Simulation summary

PBEsol predicts that AlZn₂AuLa (#44) has a longitudinal speed of sound in a polycrystal of 3.953 km/s, a transverse speed of sound in a polycrystal of 1.895 km/s and an elastic Debye temperature of 234.7 K. HSE12s predicts that tungsten hemicarbide (#140) has a volume of 11.7 Å³ per atom. PBEsol predicts that Hf2TaIrO8 (Cmm2) has a lowest optical phonon at the zone centre (negative if imaginary) of 57.73 cm⁻¹. HSE06 gives CdSrS₂O₈ (#148) a theoretical band gap of 6.48 eV. PBEsol gives Ga₂MgSe₂Te₂ (#5) ((100) plane strained biaxially by +1%) a lowest optical phonon at the zone centre (negative if imaginary) of 58.02 cm⁻¹, a mean electronic relative permittivity of 8.099 and a long-wavelength refractive index (mean over directions) of 2.846. PET-OMat-S (machine-learned potential) predicts that PdZr₃ (#223) has a volume of 20.7 Å³ per atom. PET-OMAD-S (machine-learned potential) predicts that Mg₂CsKAs₂ (#99) (remark: without LO-TO splitting) has a highest zone-center phonon frequency of 285 cm⁻¹. r2SCAN predicts that PbNb₂C (#194) has a density of 10.16 g/cm³, a mean distance to the nearest neighbour of 2.419 Å, a lattice constant a of 3.307 Å, a lattice constant c of 13.98 Å and a mean distance from the Pb site to its 12 nearest neighbours of 3.183 Å. PET-OMat-S (machine-learned potential) gives Ga4Al2N4SbP (Cm) (remark: doubtful: the cell and its end members may not have kept one structure) an energy of mixing from Ga2AlN2P and Ga2AlN2Sb in the Imm2 structure of 36.39 meV/atom. MS-B86bl predicts that SnHf₃S₈ (#3) has a mean electron effective mass of 0.65 electron masses. r2SCAN predicts that Ta2NbSi2 (P4/mbm) has a volume of 15.7 Å³ per atom. PBEsol gives NaGaSnS4 (I-4) an elastic constant C13 of 17.09 GPa, an elastic constant C33 of 22.12 GPa, an elastic constant C44 of 13.68 GPa, a Poisson's ratio (Hill average) of 0.298, a longitudinal speed of sound in a polycrystal of 3.304 km/s and a transverse speed of sound in a polycrystal of 1.772 km/s.